DFT results

At the r²SCAN level, Ba6Ag3Au (P21/m) shows a DOS at E_F with SOC of 0.69 per eV per atom. At the r2SCAN+rVV10 level, Ta2CTeS (P3m1) shows a DOS at E_F with SOC of 0.19 per eV per atom. According to r2SCAN+rVV10, SiTe (R-3m, rhombohedral) has a DOS at E_F with SOC of 0.06 per eV per atom. According to r²SCAN, BiScS₂ (R-3m, rhombohedral) has a DOS at E_F with SOC of 0.16 per eV per atom. According to r²SCAN, TiTaC2 (R-3m) has a DOS at E_F with SOC of 0.28 per eV per atom and a cohesion energy calculated with SO coupling of 7.74 eV per atom. At the r2SCAN+rVV10 level, Nd₂BiN (P4/nmm, tetragonal) shows a DOS at E_F with SOC of 0.11 per eV per atom. At the r2SCAN+rVV10 level, SnBiAs (C2/m, monoclinic) shows a DOS at E_F with SOC of 0.42 per eV per atom. According to r²SCAN, Ca2AuN (Cmcm) has a DOS at E_F with SOC of 0.07 per eV per atom. According to r²SCAN, Hf3BN2 (Immm) has a DOS at E_F with SOC of 0.21 per eV per atom and a cohesion energy calculated with SO coupling of 7.21 eV per atom. At the r2SCAN+rVV10 level, Au₂P₂Se₆ (C2/m, monoclinic) shows a DOS at E_F with SOC of 0.25 per eV per atom. At the r2SCAN+rVV10 level, Cu₂OsBr₆ (R-3, rhombohedral) shows a DOS at E_F with SOC of 0.20 per eV per atom. According to r2SCAN+rVV10, TaWTe₄ (Pmn2₁, orthorhombic) has a DOS at E_F with SOC of 0.36 per eV per atom. According to r2SCAN+rVV10, AgHg₂GaSe₄ (I-42m, tetragonal) has a DOS at E_F with SOC of 0.00 per eV per atom. At the r2SCAN+rVV10 level, Sr₂IrAl (R3m, rhombohedral) shows a DOS at E_F with SOC of 0.67 per eV per atom. At the r²SCAN level, TiRhPt₂ (P4/mmm, tetragonal) shows a DOS at E_F with SOC of 0.66 per eV per atom and a cohesion energy calculated with SO coupling of 5.94 eV per atom.